Simulation summary

compound & space group & method & result \\
\hline
ScTiCu4Zn2 & #123 & DFT-r2SCAN & Sc 3d PDOS at E_F (states/eV/Sc atom) 0.96; Ti 3d PDOS at E_F (states/eV/Ti atom) 1.45; Cu 3d PDOS at E_F (states/eV/Cu atom) 0.12; Zn 3d PDOS at E_F (states/eV/Zn atom) 0.013 \\
TiTa3C4 & #221 & DFT-r2SCAN & Ti 3d PDOS at E_F (states/eV/Ti atom) 0.53; Ta 5d PDOS at E_F (states/eV/Ta atom) 0.38; C 2p PDOS at E_F (states/eV/C atom) 0.13 \\
Zr5MoN6 & #12 & DFT-r2SCAN & Zr 4d PDOS at E_F (states/eV/Zr atom) 0.61; Mo 4d PDOS at E_F (states/eV/Mo atom) 0.76; N 2p PDOS at E_F (states/eV/N atom) 0.13 \\
Sr2ZnAl3 & Cm & DFT-r2SCAN & Sr 4d PDOS at E_F (states/eV/Sr atom) 0.40; Zn 3d PDOS at E_F (states/eV/Zn atom) 0.009; Al 3p PDOS at E_F (states/eV/Al atom) 0.37 \\
Bi2ZnRhO6 & R3 & DFT-r2SCAN & Bi 6s PDOS at E_F (states/eV/Bi atom) 0.055; Bi 6p PDOS at E_F (states/eV/Bi atom) 0.050; Zn 3d PDOS at E_F (states/eV/Zn atom) 0.019; Rh 4d PDOS at E_F (states/eV/Rh atom) 0.98; O 2p PDOS at E_F (states/eV/O atom) 0.18 \\
Y2Ir2Al & #15 & DFT-r2SCAN & Y 4d PDOS at E_F (states/eV/Y atom) 0.58; Ir 5d PDOS at E_F (states/eV/Ir atom) 0.44; Al 3p PDOS at E_F (states/eV/Al atom) 0.52 \\
Hf2TiRh9 & P4/mmm & DFT-r2SCAN & Hf 5d PDOS at E_F (states/eV/Hf atom) 0.56; Ti 3d PDOS at E_F (states/eV/Ti atom) 0.90; Rh 4d PDOS at E_F (states/eV/Rh atom) 0.69 \\
Ca2Cu4InGa3 & P-4m2 & DFT-r2SCAN & Ca 3d PDOS at E_F (states/eV/Ca atom) 0.46; Cu 3d PDOS at E_F (states/eV/Cu atom) 0.11; In 5s PDOS at E_F (states/eV/In atom) 0.053; In 5p PDOS at E_F (states/eV/In atom) 0.45; Ga 4s PDOS at E_F (states/eV/Ga atom) 0.043; Ga 4p PDOS at E_F (states/eV/Ga atom) 0.61 \\
Zr4W2C3P3 & C2/c & DFT-r2SCAN & Zr 4d PDOS at E_F (states/eV/Zr atom) 0.40; W 5d PDOS at E_F (states/eV/W atom) 0.53; C 2p PDOS at E_F (states/eV/C atom) 0.054; P 3p PDOS at E_F (states/eV/P atom) 0.082 \\
Mg6Au5 & #71 & DFT-r2SCAN & Au 5d PDOS at E_F (states/eV/Au atom) 0.043 \\
Ag4InBi & #216 & DFT-r2SCAN & Ag 4d PDOS at E_F (states/eV/Ag atom) 0.034; In 5s PDOS at E_F (states/eV/In atom) 0.12; In 5p PDOS at E_F (states/eV/In atom) 0.28; Bi 6s PDOS at E_F (states/eV/Bi atom) 0.044; Bi 6p PDOS at E_F (states/eV/Bi atom) 0.49 \\
Cr4Fe & #12 & DFT-r2SCAN & Cr 3d PDOS at E_F (states/eV/Cr atom) 0.033; Fe 3d PDOS at E_F (states/eV/Fe atom) 0.18 \\
MnGa2Al6 & #189 & DFT-r2SCAN & Mn 3d PDOS at E_F (states/eV/Mn atom) 0.60; Ga 4s PDOS at E_F (states/eV/Ga atom) 0.057; Ga 4p PDOS at E_F (states/eV/Ga atom) 0.19; Al 3p PDOS at E_F (states/eV/Al atom) 0.17 \\
La2P3 & R-3m & DFT-r2SCAN & La 5d PDOS at E_F (states/eV/La atom) 0.20; La 4f PDOS at E_F (states/eV/La atom) 0.060; P 3p PDOS at E_F (states/eV/P atom) 0.18 \\
BiPd2F8 & #12 & r²SCAN+rVV10 & Bi 6s PDOS at E_F (states/eV/Bi atom) 0.003; Bi 6p PDOS at E_F (states/eV/Bi atom) 0.008; Pd 4d PDOS at E_F (states/eV/Pd atom) 0.41; F 2p PDOS at E_F (states/eV/F atom) 0.033 \\
NdCoGe3 & #107 & DFT-r2SCAN & Nd 5d PDOS at E_F (states/eV/Nd atom) 0.25; Co 3d PDOS at E_F (states/eV/Co atom) 0.59; Ge 4s PDOS at E_F (states/eV/Ge atom) 0.045; Ge 4p PDOS at E_F (states/eV/Ge atom) 0.20 \\